{"formula": "amorphous InGaZnO4 of low density (4.75 g/cm³)", "case": "O atom (bonded to 1 Ga and 2 Zn; 3.71 Å from the defect) at an O vacancy (charge 0; the missing O was bonded to 1 In, 1 Ga and 1 Zn; nearest metals In at 1.5 Å, Zn at 1.7 Å, Ga at 2.7 Å, Zn at 2.9 Å and Zn at 3.5 Å)", "xc": "HSE06 on r²SCAN geometries", "remark": "such values missed their lab check; a learned potential made the glass; includes a lasting rearrangement of the glass", "¹⁷O C_Q [MHz]": 5.01}